Calculated properties

Compound	Symmetry	System	Functional	Remark	Result
Rh4NiCu5	P3m1	-	MACE-MPA-0 (machine-learned potential)	without LO-TO splitting	highest-frequency Γ mode without LO–TO splitting 242 cm-1
L12 Pt3Ga	-	[110], [001] shear strain component = +6.75%	HSE06 hybrid DFT	-	mean density of states in a window of roughly ±0.2 eV centred on E_F 0.445 states/eV per atom; Fermi-surface average of v_F 5.402 10⁵ m/s